Task: estimate the RPBE//rev-vdW-DF2 result for the reaction NH2NH* → NH2* + NH* on Ir(100) (remark: not checked against measurements).
Answer: reaction energy at infinite separation of the adsorbed species -1.50 eV